Fe3Co2Ga3 (#65) by phonons alone in PBEsol, with the spins held in order, at 300 K -> ρph(300 K) 25.29 μΩ cm, phonon-limited electron MFP at 300 K 10.9 nm
Zr2Nb4In (#129) by r2SCAN+rVV10 -> heat of formation -0.12 eV per atom
Ba2YCu (#63) by r²SCAN -> magnetic moment 0.00 μB/atom
BiSb4S8 (F-43m) by r2SCAN+rVV10, from the optical spectrum -> free-carrier plasma frequency ωp 1.08 eV
Mg2Si5N8 (#9) by r²SCAN -> heat of formation -1.27 eV per atom
HgIn4Br5 (#83) by r2SCAN+rVV10, with independent particles -> k_film(193 nm) 1.90, film refractive index at 193 nm 1.30, layer thickness d (OD = 3, λ = 193 nm) 58 nm
TiSe (P63/mmc) by r²SCAN -> heat of formation -1.22 eV per atom [experiment: TiSe (phase not stated): formation enthalpy -222 kJ/mol (298.15 K, provisional value, uncertainty 42 kJ/mol, phase homogeneity range uncertain, calorimetry)]
Ag7HgZrTa7O24 (#146) by r²SCAN -> high-frequency dielectric constant ε∞ (r2SCAN) 5.77